Calculations on the (100) surface of Pb₂MgIrO₆ (lead magnesium iridium oxide) (C2/m) with r2SCAN meta-GGA yield an electron work function of 4.92 eV.

Calculations on the (112̄1) surface of Mn₃Al intermetallic (P6₃/mmc) with r2SCAN meta-GGA yield an electron work function of 4.16 eV.

With r2SCAN meta-GGA, we obtain for the (110) surface of Fe₅Co₃Ni₂ intermetallic (P4/mmm) an electron work function of 4.82 eV.

Calculations on the (210) surface of MoMn intermetallic (Fd3̄m) with r2SCAN meta-GGA yield an electron work function of 4.12 eV.

Calculations on the (201̄) surface of La₃Rh₂Ge₄ (lanthanum rhodium germanide) (C2/m) with r2SCAN meta-GGA yield an electron work function of 2.62 eV.

With DFT (PBEsol), we obtain for the (101) surface of TaCoAs2 (Pnma) (no spin) an electron work function of 4.38 eV.

With r2SCAN meta-GGA, we obtain for the (310) surface of CsPt₂Al intermetallic (I4̄2d) an electron work function of 2.69 eV.

With r2SCAN meta-GGA, we obtain for the (21̄1) surface of YPd₄Au₇ intermetallic (P1̄) an electron work function of 4.74 eV.